Simulation summary

TM gives cubic Nb$_3$Ir (Pm$\bar{3}$n) a density of states within about 0.4 eV of the Fermi energy of 0.745 states/eV per atom.

r2SCAN meta-GGA gives a neutral vacant Se site (site 2 of 5) in trigonal TaW$_3$Se$_5$Te$_3$ (P3m1) (48-atom simulation cell) (remark: doubtful: the cells may differ in a second way, such as a distortion that only some of them made, so their differences needn't come from the stated change) a density of states within about 0.4 eV of the Fermi energy of 0.255 states/eV per atom.

optB88-vdW gives Nb on the In site in cubic Pd$_3$In (Pm$\bar{3}$m) (site fraction 1/8) a density of states within about 0.4 eV of the Fermi energy of 0.620 states/eV per atom.

r2SCAN meta-GGA gives a neutral vacant Ti site (next to 8 Ru) in tetragonal Ti$_5$Ru$_4$Cu (P4/m) (30-atom simulation cell) a density of states within about 0.4 eV of the Fermi energy of 0.570 states/eV per atom.

DFT (PBEsol) predicts that neutral Pt on the Ag site in tetragonal PtAgCu$_6$ (P4/mmm) (32-atom simulation cell) has a density of states within about 0.4 eV of the Fermi energy of 0.315 states/eV per atom.

HSEsol gives Zr5Co2Ga (I4/mcm) a density of states within about 0.4 eV of the Fermi energy of 0.709 states/eV per atom.

DFT (PBEsol) gives Ga substituting for Ti in TiCu2Al (Fm-3m) (1 in 8) a density of states within about 0.4 eV of the Fermi energy of 0.418 states/eV per atom.

r2SCAN meta-GGA gives a neutral vacant W site (14-fold site) in tetragonal Nb$_3$W$_2$Mo (P4mm) (24-atom simulation cell) a density of states within about 0.4 eV of the Fermi energy of 0.818 states/eV per atom.

DFT (PBEsol) gives monoclinic InGa$_2$B$_2$Sb$_5$ (Cm) a density of states within about 0.4 eV of the Fermi energy of 0.145 states/eV per atom.

DFT (PBEsol) gives tetragonal NiCu$_2$Al$_4$ (I4/mmm) a density of states within about 0.4 eV of the Fermi energy of 0.251 states/eV per atom.

r2SCAN meta-GGA gives Pt on the In site in rock-salt indium monotelluride (site fraction 1/16) a density of states within about 0.4 eV of the Fermi energy of 0.410 states/eV per atom.

r2SCAN meta-GGA predicts that trigonal Hf$_2$CrN$_3$ (P$\bar{3}$m1) has a density of states within about 0.4 eV of the Fermi energy of 0.277 states/eV per atom, a spin polarisation of the electronic states near the Fermi level of -21.66 % and a largest on-site spin moment of 2.218 μB.

HSE06 hybrid DFT gives HfZr2Ti5N4 (Pmm2) a density of states within about 0.4 eV of the Fermi energy of 0.368 states/eV per atom.

WC predicts that Mn on the Fe site (next to 4 Co, 4 Fe and 4 Pd) in tetragonal Fe$_5$Co$_2$Pd$_2$Ni (P4/mmm) (doped with 20% manganese) has a density of states within about 0.4 eV of the Fermi energy of 0.896 states/eV per atom, a spin polarisation of the electronic states near the Fermi level of -45.26 %, a total magnetic moment per cell of 19.49 μB and a largest on-site spin moment of 3.307 μB.

HSE06+D3(BJ) predicts that a neutral vacant Zr site in trigonal Zr$_2$Pt$_3$Se$_{10}$ (P$\bar{3}$m1) (45-atom simulation cell) has a density of states within about 0.4 eV of the Fermi energy of 0.233 states/eV per atom.

vdW-DF-cx predicts that MgCu9Sn2 (R-3m) has a density of states within about 0.4 eV of the Fermi energy of 0.343 states/eV per atom.

HISS gives a neutral Sc vacancy (site 1 of 6) in MgSc3N (P1) (30-atom cell) a density of states within about 0.4 eV of the Fermi energy of 0.586 states/eV per atom.

DFT-LDA gives tetragonal Y$_3$TiGa$_{12}$ (P4/mmm) a density of states within about 0.4 eV of the Fermi energy of 0.424 states/eV per atom.

HISS gives Hf substituting for Ti in TiNb2Al2 (P4/mbm) (1 in 6) a density of states within about 0.4 eV of the Fermi energy of 0.469 states/eV per atom.

r2SCAN+SOC gives tetragonal PdTeI (P4$_2$/mmc) (remark: doubtful) a density of states within about 0.4 eV of the Fermi energy of 0.361 states/eV per atom.

GAM gives a neutral O interstitial in CaLa2SbN (P4/mmm) (30-atom cell) a density of states within about 0.4 eV of the Fermi energy of 0.928 states/eV per atom.

DFT (PBEsol) predicts that K on the Ba site in tetragonal BaPt$_2$Zn$_2$ (I4/mmm) (site fraction 1/5) has a density of states within about 0.4 eV of the Fermi energy of 0.356 states/eV per atom.

r2SCAN meta-GGA gives N on the O site in tetragonal MgLa$_2$YO (P4/mmm) (site fraction 1/6) a density of states within about 0.4 eV of the Fermi energy of 0.804 states/eV per atom.

r2SCAN meta-GGA gives a neutral Ca interstitial in monoclinic Ca$_3$Au$_2$Ga$_7$ (C2/m) (36-atom simulation cell) a density of states within about 0.4 eV of the Fermi energy of 0.313 states/eV per atom.